β-hafnium molybdate, V$_\text{Mo}^{0}$ defect, at the Mo-rich extreme
functional: DFT-r2SCAN
unrelaxed formation energy: 17.34 eV
change of net moment: 2 μB